r²SCAN shifted to the HSE06 gap predicts that Ba3MoO6 (barium molybdenum oxide) in C2/m has a refractive index at 589 nm (along b) of 2.19, a refractive index at 589 nm (at 24° from a) of 2.19 and a refractive index at 589 nm (at 58° from c) of 2.23.
r²SCAN predicts that Mg2HfSnO6 (magnesium hafnium tin oxide) in R3 has an energy of formation of -2.9 eV per atom.